First-principles data

1. titanium monoboride in P4/mmm, tetragonal: PBE DOS within ~0.4 eV of EF 0.570 states/eV per atom
2. V6CN5 in P2/m, monoclinic, +1% (001) biaxial strain: PBEsol DOS within ~0.4 eV of EF 0.776 states/eV per atom, strain energy per atom 3.220 meV/atom, average in-plane normal stress (+ tensile, − compressive) 5.765 GPa
3. HfNbTi2O8 in Pmmm, orthorhombic: rev-vdW-DF2 DOS within ~0.4 eV of EF 0.403 states/eV per atom
4. NbSn2 in Fddd: PBE DOS within ~0.4 eV of EF 0.547 states/eV per atom
5. MoTa3Co8 in P3m1, trigonal: MS2 DOS within ~0.4 eV of EF 1.275 states/eV per atom
6. HfNb2TiO8 in Cmm2: PBEsol (remark: doubtful) DOS within ~0.4 eV of EF 0.474 states/eV per atom, spin polarisation near the Fermi level 37.94 %
7. HfW2TiO8 in Pmmm, orthorhombic, -1.6% (010) biaxial strain: r²SCAN DOS within ~0.4 eV of EF 0.552 states/eV per atom, strain energy per atom 11.34 meV/atom, average in-plane normal stress (+ tensile, − compressive) -10.04 GPa
8. CdNiTe2 in Cm: SCAN DOS within ~0.4 eV of EF 0.780 states/eV per atom
9. Ta3AlC2 in P63/mmc, +3% uniaxial strain along [0001], other dimensions held: LAK DOS within ~0.4 eV of EF 0.150 states/eV per atom
10. Hf3W3Zr2C4 in P3m1, trigonal, +3.6% (0001) biaxial strain: r²SCAN DOS within ~0.4 eV of EF 0.647 states/eV per atom
11. NbMoV2O8 in Pmmm, orthorhombic: PBE DOS within ~0.4 eV of EF 0.510 states/eV per atom, spin polarisation near the Fermi level 61.85 %, largest on-site spin moment 1.531 μ_B
12. W3NbS4Te4 in Pm, monoclinic, +1.2% (010) biaxial strain: rev-vdW-DF2 DOS within ~0.4 eV of EF 0.352 states/eV per atom